Calculations on fluorite-type NiSi2(311) (14.6 Å thick) with r2SCAN+rVV10 yield a density of states within about 0.2 eV of the Fermi energy of 0.190 states/eV per atom. With r2SCAN+D3(BJ)-ATM, we obtain for TaMo10 in C2/m, No. 12 a density of states within about 0.4 eV of the Fermi energy of 0.537 states/eV per atom. With PET-MAD-S 1.6 (machine-learned potential), we obtain for ScSn3 in P63/mmc an enthalpy of formation of -0.21 eV/atom. With PBEsol, we obtain for Mo2Ni11PdZn2 in I4/mmm, No. 139 an enthalpy of formation of -0.13 eV/atom. With vdW-DF-cx, we obtain for Hf3NbCN2(010) in Imm2, No. 44 (6.8 Å thick) (remark: doubtful: it includes the strain energy of another functional's geometry) a surface energy of 1.92 J m⁻². With PBEsol+D3(BJ), we obtain for Cd4HgO5(001) in I4/m, No. 87 (9.4 Å thick) (remark: doubtful: it includes the strain energy of another functional's geometry) a surface energy of 1.19 J m⁻². With PBEsol, we obtain for Y4AsSe3 in Cmmm, No. 65 a density of states within about 0.4 eV of the Fermi energy of 0.405 states/eV per atom. With vdW-DF-C09, we obtain for Cd2Zn4S2TeSe3 in Cm, No. 8 an enthalpy of formation of -0.59 eV/atom. Calculations on substitutional antimony on the selenium site (Sb_Se) in Ge2SSe in P3m1, No. 156 (substituted fraction x = 1/9) with vdW-DF-C09 (remark: doubtful: it includes the strain energy of another functional's geometry) yield a substitution energy E_sub of 1.14 eV. With PBEsol, we obtain for Zr6PdIn in I4/mmm a density of states within about 0.2 eV of the Fermi energy of 0.823 states/eV per atom, a VRH shear modulus G of 39.76 GPa, an E_VRH of 106.5 GPa, a single-crystal elastic constant C11 of 130.2 GPa, a single-crystal elastic constant C12 of 95.20 GPa and a single-crystal elastic constant C13 of 97.00 GPa. With r2SCAN, we obtain for YScPd4Sn2(11-20) in R-3m, No. 166 (6.9 Å thick) a work function φ of 3.80 eV. Calculations on Rb2NiH4(100) in I4/mmm, No. 139 (5.9 Å thick) with HSE06 yield a surface energy of 0.21 J m⁻². With HSE06, we obtain for Ag3AuAl4S2Te6 in P1, No. 1 a hole effective mass mh* harmonically averaged over directions of 0.303 m₀. With HSE06, we obtain for YGaAl6N8 in P-42m, No. 111 a theoretical widest DOS gap near the Fermi level EF of 3.957 eV and a theoretical energy of the lowest unoccupied state relative to the highest occupied state of 3.957 eV. Calculations on W2PtPd3(110) in Pmm2, No. 25 (4.5 Å thick) with PBEsol yield a work function φ of 5.10 eV. Calculations on InGaAsSb in P3m1, No. 156 with PBE0 yield a volume of 28.4 Å^3/atom. Calculations on substitutional copper on the silver site (Cu_Ag) in Y4AgIn in P4/mmm, No. 123 (substituted fraction x = 1/4) with HSE06 yield a density of states within about 0.4 eV of the Fermi energy of 0.955 states/eV per atom. Calculations on TiV2Ru(110) in F-43m, No. 216 (10.6 Å thick) with PBEsol yield a surface energy of 2.70 J m⁻². With PET-OMat-S (machine-learned potential), we obtain for Rh5Co7 in P3m1 an incompressibility of 165 GPa. Calculations on Ti3Ir2In3(10-10) in P-62m, No. 189 (6.3 Å thick) with r2SCAN yield a mean nearest-neighbour distance of 2.605 Å, a slab thickness between the outermost nuclei of 5.081 Å and a shortest interatomic distance d_min of 2.482 Å. Calculations on substitutional chromium on the tungsten site (Cr_W) in Ti3WAl2 in P4/mmm, No. 123 (substituted fraction x = 1/4) with r2SCAN yield a lattice parameter a of 3.209 Å, a cell length c of 9.271 Å, a ⟨d⟩ from the doped site to its 14 NNs of 2.868 Å and a relative change in volume per atom of -1.116 %. Calculations on a neutral Ti-on-Ta antisite (next to 5 Si, 4 Ta and 6 Ti) in Ti5Ta5Si6 in Amm2 (32-atom cell) with vdW-DF3-opt1 yield a density of states within about 0.4 eV of the Fermi energy of 0.745 states/eV per atom. With r2SCAN+D3(BJ)+SOC, we obtain for YSc2Hf3N6(010) in C2/m, No. 12 (4.8 Å thick) a density of states within about 0.2 eV of the Fermi energy of 0.501 states/eV per atom. With r2SCAN+SOC, we obtain for a neutral lanthanum vacancy defect (Vac_La) (site 1 of 3) in La5As4Bi in R-3m, No. 166 (40-atom host supercell) a density of states within about 0.4 eV of the Fermi energy of 0.377 states/eV per atom.